First-principles data

According to r2SCAN meta-GGA, Sb-121 Moessbauer spectrometry of benavidesite (Pb₄MnSb₆S₁₄) has a mean isomer shift against InSb of -5.36 mm/s. According to r2SCAN+rVV10, Sb-121 Moessbauer spectrometry of Sn₃Sb₂Te (Fddd, orthorhombic) has a mean isomer shift against InSb of -1.04 mm/s. At the r2SCAN meta-GGA level, Sb-121 Moessbauer spectrometry of zirconium chromium antimonide Zr₁₀CrSb₅ (I422, tetragonal) shows a mean isomer shift against InSb of 2.29 mm/s. According to r2SCAN+rVV10, Sb-121 Moessbauer spectrometry of barium silver bismuth antimonide Ba₂Ag₃BiSb₄ (P4̄m2, tetragonal) has a mean isomer shift against InSb of -0.73 mm/s. At the r2SCAN+rVV10 level, Sb-121 Moessbauer spectrometry of C₂H₉B₇Sb₂ (Pna2₁, orthorhombic) shows a mean isomer shift against InSb of -2.76 mm/s. According to r2SCAN+rVV10, Sb-121 Moessbauer spectrometry of yttrium scandium antimonide YSc₄Sb₅ (Immm, orthorhombic) has a mean isomer shift against InSb of 1.32 mm/s. At the r2SCAN meta-GGA level, Sb-121 Moessbauer spectrometry of RaSrAmSbO₆ (P1̄, triclinic) shows a mean isomer shift against InSb of 7.70 mm/s. At the r2SCAN+rVV10 level, Sb-121 Moessbauer spectrometry of Ba₆Sb₃O₂ (I4/mmm, tetragonal) shows a mean isomer shift against InSb of 0.84 mm/s. At the r2SCAN meta-GGA level, Sb-121 Moessbauer spectrometry of strontium rhodium antimonide SrRh₂Sb₂ (P4/nmm, tetragonal) shows a mean isomer shift against InSb of 1.53 mm/s. At the r2SCAN+rVV10 level, Sb-121 Moessbauer spectrometry of barium gold antimonide BaAu₂Sb₂ (P2₁/m, monoclinic) shows a mean isomer shift against InSb of -0.81 mm/s. At the r2SCAN+rVV10 level, the 121Sb Mössbauer spectrum of InGa7Sb8 (F-43m) shows a mean isomer shift against InSb of 0.69 mm/s. According to r2SCAN meta-GGA, the 121Sb Mössbauer spectrum of CrNi12Sb3 (P4/mmm) has a mean isomer shift against InSb of 3.07 mm/s.